Within DFT (PBEsol), Ga4Mg7 (P-6m2) is found to have a density of states N(E) averaged over approximately EF ± 0.4 eV of 0.327 states/eV per atom.
Within DFT-LDA, Ti8Si2C3N3 (P-3m1) is found to have a density of states N(E) averaged over approximately EF ± 0.4 eV of 0.321 states/eV per atom.
A neutral missing N atom (2-fold site) in LaRbSiC4N8 (I-4) (30-atom cell, from the pure elements) was studied in hybrid DFT (HSE06) (remark: doubtful: it includes the strain energy of another functional's geometry), where its formation enthalpy equals 3.29 eV.
Within PET-OMAD-S (machine-learned potential), V substituting for Nb (next to 6 Mo, 6 Nb and 2 W) in Nb5W2Mo5 (C2/m) (1 in 15) is found to have a substitution energy E_sub of 0.06 eV.
Ru substituting for V in VRh (P4/mmm) (1 in 16) was studied in TM (remark: doubtful: it includes the strain energy of another functional's geometry), where its substitution energy E_sub equals 0.17 eV.
Within DFT (r2SCAN), the (110) facet of Y3Mg2Ca (P4/mmm) (5.3 Å film) is found to have an average nearest-neighbor distance ⟨dNN⟩ of 3.308 Å, a film thickness t from the outermost nuclear positions of 3.423 Å and a shortest interatomic distance d_min of 3.226 Å.
The (11-20) facet of Zn2CdS2Se (R3m) (5.9 Å film) was studied in hybrid DFT (HSE06), where its CBM depth below vacuum equals 3.43 eV.
A film, in (101) orientation, of Co2Sr3O4Cl2 (about 8 Å thick) was studied in hybrid DFT (HSE06), where its VBM depth below vacuum equals 4.48 eV.
A neutral C interstitial in HfRhNi2 (P4/mmm) (32-atom cell, from the pure elements) was studied in optPBE-vdW (remark: doubtful: it includes the strain energy of another functional's geometry), where its formation enthalpy equals -0.32 eV.
Hf6CN5 (R-3) was studied in DFT (r2SCAN), where its lattice parameter a equals 5.473 Å and its lattice parameter c equals 16.33 Å.
Within rVV10, a 2D form of ThSe2Cl2 (C2/m) (2 layers) (remark: doubtful) is found to have a reciprocal of the direction-averaged inverse hole effective mass of 3.008 m_0.
Within rVV10, CrNbS5 (P2_1/m) is found to have a density of states N(E) averaged over approximately EF ± 0.4 eV of 0.307 states/eV per atom, a spin polarization near the Fermi level of 61.45 % and a largest atomic spin magnetic moment of 2.477 Bohr magnetons.
Within hybrid DFT (HSE06), Zn2Cd3MgTe3Se3 (Cm) is found to have an enthalpy of formation of -0.75 eV/atom.
Within DFT (r2SCAN), Al4AgIrSc2 (Pm) is found to have an atomic volume of 17.5 Å³/atom.
Within DFT (r2SCAN), Sn2Zn2CaBa (P-3m1) is found to have a lattice parameter a of 4.635 Å and a lattice parameter c of 9.012 Å.
Within DFT (PBEsol), the (100) facet of Ba4PI5 (C2/m) (10.1 Å film) is found to have a CBM depth below vacuum of 2.99 eV.
CuAgSb (P4/nmm) was studied in r²SCAN+SOC, where its atomic volume equals 18.8 Å³/atom.
Within DFT (PBEsol), the (110) facet of TaHfVC3 (I4mm) (6.6 Å film) is found to have a surface energy of 1.52 J/m2.
The (110) surface of Cs2KInCl6 (Fm-3m) (7.7 Å film) was studied in PBEsol+D3(BJ) (remark: doubtful: it includes the strain energy of another functional's geometry), where its surface energy equals 0.27 J/m2.
Within DFT (PBEsol), the (10-10) surface of Mg3Sc3Pd2Au (P-62m) (12.4 Å film) is found to have a density of states N(E) averaged over approximately EF ± 0.2 eV of 0.877 states/eV per atom.
A Cd-for-In substitution (11-fold site) in In3Y2 (Fdd2) (1 in 18) was studied in hybrid DFT (HSE06), where its density of states N(E) averaged over approximately EF ± 0.4 eV equals 0.569 states/eV per atom.
GaInSSe (Pmn2_1) was studied in DFT (PBEsol), where its reciprocal of the direction-averaged inverse hole effective mass equals 0.433 m_0, its G_VRH equals 23.18 GPa, its E_VRH equals 56.13 GPa, its Voigt-Reuss-Hill Poisson ratio ν_VRH equals 0.211 and its polycrystalline longitudinal sound velocity equals 3.422 km s⁻¹.
A Bi-for-Si substitution in tetragonal silicon disulfide (I-42d) (1 in 16) was studied in vdW-DF-cx, where its cell spin magnetic moment equals 1 Bohr magnetons and its largest atomic spin magnetic moment equals 0.182 Bohr magnetons.
A (100) film of CaZn2GaAl (about 10 Å thick ({100} on the underlying tetragonal axes), with Sn for the outermost Al) was studied in hybrid DFT (HSE06), where its calculated Eg equals 0.00 eV.
A Hg-for-Al substitution in Al2Nb2Hf (P4/mbm) (1 in 12) was studied in hybrid DFT (HSE06), where its substitution energy E_sub equals 1.91 eV.
Within HISS, a Pt-for-vanadium substitution in scheelite scandium vanadate (1 in 4) is found to have a calculated E_LUMO − E_HOMO of 1.945 eV, a cell spin magnetic moment of 1 Bohr magnetons and a largest atomic spin magnetic moment of 0.435 Bohr magnetons.
Within PET-OMat-S (machine-learned potential), In2CuAgTe4 (I-42m) is found to have an enthalpy of formation of -0.29 eV/atom.
A Ru-for-Fe substitution in Heusler Fe2MnSi (1 in 16) was studied in DFT (PBEsol), where its lattice parameter a equals 5.543 Å, its average distance from the dopant site to its 8 nearest neighbors equals 2.455 Å and its ΔV_atom/V_atom equals 1.289 %.
Rh8IrRuV2 (C2/m) was studied in WC, where its density of states N(E) averaged over approximately EF ± 0.4 eV equals 0.946 states/eV per atom.
Within DFT-LDA, the (101) facet of zinc aluminum selenide (I-42m) (4.9 Å film) (remark: doubtful: it includes the strain energy of another functional's geometry) is found to have a surface energy of 0.51 J/m2.
Within PBEsol+D3(BJ), a neutral O interstitial in HgRb2C4N4 (I4_1/amd) (44-atom cell, from the pure elements) (remark: doubtful: it includes the strain energy of another functional's geometry) is found to have a formation enthalpy of 2.59 eV.
Al6Zn2Sc3Hf (R3m) was studied in DFT (PBEsol), where its enthalpy of formation equals -0.46 eV/atom.